DFT results

At the r²SCAN+U level, tetragonal MnSbO4 (I41md) shows an elastic constant C11 of 429 GPa, an elastic constant C12 of 8.6 GPa, an elastic constant C13 of 146 GPa, an elastic constant C33 of 380 GPa, an elastic constant C44 of 58.7 GPa and an elastic constant C66 of 48.1 GPa.
According to r²SCAN, monoclinic Ag2InF6 (P21/c) has an elastic constant C46 of -1.9 GPa.
According to r²SCAN, orthorhombic Cr3Mn (Immm) (remark: elastically unstable) has an elastic constant C44 of -22.8 GPa.
At the r²SCAN level, tetragonal TiCo2Al5 (I4/mmm) shows an elastic constant C11 of 264 GPa, an elastic constant C12 of 83.9 GPa, an elastic constant C13 of 89.1 GPa, an elastic constant C33 of 221 GPa, an elastic constant C44 of 115 GPa and an elastic constant C66 of 134 GPa.
At the r²SCAN level, Cu2MgGaS4 (I-42m) shows an elastic constant C66 of 20.6 GPa.
At the r²SCAN+rVV10 level, monoclinic HfTa2Te6 (C2/m) shows an elastic constant C23 of 12.5 GPa.
At the r²SCAN level, trigonal VMnAlC (P-3m1) shows an elastic constant C12 of 62.9 GPa.
According to r²SCAN, monoclinic Zr2Mn3Al (C2/m) has an elastic constant C44 of 77.7 GPa, an elastic constant C55 of 71.8 GPa, an elastic constant C66 of 74.0 GPa, an elastic constant C15 of -1.5 GPa, an elastic constant C25 of 5.8 GPa and an elastic constant C35 of -7.9 GPa.